CdCoTe2 in R3m was studied in PBEsol (remark: not the ground state; doubtful), where its formation energy per atom equals 0.07 eV per atom. Within MACE-MPA-0 (machine-learned potential), a neutral N vacancy in AlN in R-3m, rhombohedral ((111) biaxial strain ε = +0.8%, 32-atom cell, N-rich limit) is found to have a defect formation enthalpy ΔH<sub>f</sub> of 5.26 eV. a (110)-oriented tetragonal LaC<sub>2</sub> surface in I4/mmm, tetragonal (d<sub>slab</sub> = 11.0 Å) was studied in PBEsol, where its surface energy σ equals 0.65 J m-2. Within PBE, a (0001)-oriented 1T-MnLi<sub>2</sub>O<sub>2</sub> surface (d<sub>slab</sub> = 15.7 Å) is found to have a maximum local spin moment of 4.328 Bohr magnetons. a (110)-oriented PbAuY surface in F-43m, cubic (d<sub>slab</sub> = 11.9 Å) was studied in PBEsol, where its electronic density of states near the Fermi level (within about 0.2 eV) equals 0.458 states/eV per atom. Within PBE, a (11-20)-oriented CoRh surface in P-6m2, hexagonal (d<sub>slab</sub> = 4.0 Å) is found to have a WF of 4.48 eV. Within PBE, the (11-20) surface of GaAlN2 in R3m (4.7 Å film) is found to have an EA of 4.03 eV. A neutral Ta vacancy in Ta<sub>2</sub>Si in I4/mcm, tetragonal (Si-rich environment, 24 atoms per supercell) was studied in LDA, where its defect formation enthalpy ΔH<sub>f</sub> equals 2.29 eV. Within PBE, Co2O3 in R-3c is found to have a cell volume per atom of 8.7 A^3/atom. A neutral S interstitial in NbSF2 in P4/mmm (32-atom cell, from the pure elements) was studied in PET-MAD-S 1.6 (machine-learned potential), where its defect formation enthalpy ΔH<sub>f</sub> equals -1.17 eV. ordered PbS<sub>0.5</sub>Te<sub>0.5</sub> in C2/m, monoclinic was studied in PBE (remark: doubtful: it includes the strain energy of another functional's geometry), where its formation energy per atom equals -0.42 eV per atom. ordered Hf<sub>2</sub>Ge<sub>0.5</sub>Si<sub>0.5</sub>N<sub>4</sub> in C2/m, monoclinic was studied in PBEsol, where its directionally averaged hole effective mass (harmonic mean) equals 0.576 m_e. Within PBEsol, a (010)-oriented NiFeB<sub>2</sub> surface in P2<sub>1</sub>/m, monoclinic (d<sub>slab</sub> = 7.5 Å) (remark: doubtful) is found to have an EA of 5.29 eV. defect chalcopyrite In<sub>2</sub>CdSe<sub>4</sub> was studied in r2SCAN, where its cell volume per atom equals 29.4 A^3/atom. a (100)-oriented ordered Sc<sub>0.8</sub>Al<sub>0.2</sub>N surface in C2/m, monoclinic (d<sub>slab</sub> = 4.5 Å) was studied in SevenNet-0+D3(BJ) (machine-learned potential), where its surface energy σ equals 3.66 J m-2. a (100)-oriented D022 Al<sub>3</sub>Ti surface (d<sub>slab</sub> = 5.7 Å) was studied in PBEsol, where its electronic density of states near the Fermi level (within about 0.2 eV) equals 0.883 states/eV per atom.